DFT results

Calculations on Sr3NiAl3Ge2 (strontium nickel aluminum germanide) (space group P-62m, No. 189) with DFT-HSE06 yield a B_0 of 56 GPa. With MEAM (force field), we obtain for intermetallic Co3Ni (space group R-3m, No. 166) a B_0 of 204 GPa. Calculations on YU3Bi4 (space group Pm-3m) with DFT (LDA) yield a B_0 of 75 GPa. With SevenNet-0 (machine-learned potential), we obtain for RuSbP (space group Pmn21, No. 31) a B_0 of 115 GPa. With MACE-MPA-0 (machine-learned potential), we obtain for AlGaPAs (space group I-4m2) a B_0 of 89 GPa. Calculations on Sc3In3TiSe8 (scandium indium titanium selenide) (space group R-3m, No. 166) with DFT-PBEsol yield a B_0 of 41 GPa. With PET-OMat-S (machine-learned potential), we obtain for intermetallic Mg2MnNi3 (space group P63/mmc, No. 194) a B_0 of 86 GPa. Calculations on LuScGe2 (space group Pm) with DFT-HSE06 yield a B_0 of 93 GPa. With PET-OMAD-S (machine-learned potential), we obtain for AgTaN2 (space group I-42d) a B_0 of 136 GPa. Calculations on Fe2P-type Pt2Ge with DFT-r2SCAN yield a B_0 of 192 GPa. With DFT-PBEsol, we obtain for BaScAuTe3 (space group Cmcm) a B_0 of 44 GPa. With DFT-PBEsol, we obtain for B4AsP3 (space group P-43m, No. 215) a B_0 of 162 GPa. Calculations on Ti2MoP2 (titanium molybdenum phosphide) (space group P4/mbm, No. 127) with DFT-PBEsol yield a B_0 of 193 GPa. With DFT-PBEsol, we obtain for Li2TlAsS4 (space group I-42m, No. 121) a B_0 of 31 GPa. With DFT-r2SCAN, we obtain for WZ indium(III) phosphide a B_0 of 68 GPa. Experiment gives InP (F-43m) a bulk modulus of 72.5 GPa. Calculations on ScIBr (space group P21/m, No. 11) with rVV10 yield a B_0 of 23 GPa.